Simulation summary

* wurtzite GaN (space group P63mc), Mn on Ga's site next to Zn on Ga's site, charge +1, spin 1, about Cs symmetry, nucleus: Ga with 4 N at 1.93 to 2.02 Å, 3.2 Å from the atom with the most spin, mean of 2 alike: HSE06 (remark: the isotropic part lacks core polarization) gallium-69 contact hyperfine constant 26.2 MHz, ⁶⁹Ga anisotropic hyperfine parameter b (A∥ = a + 2b) 1.84 MHz